Simulation summary

crystal & symmetry & method & result \\
\hline
K$_{3}$PaF$_{7}$ & Cm, monoclinic & hybrid DFT (HSE06) & theoretical least direct gap 3.02 eV \\
Sr$_{4}$NiRh$_{3}$O$_{12}$ & Im$\bar{3}$m, cubic & r2SCAN+U & magnetic moment 0.40 μB/atom \\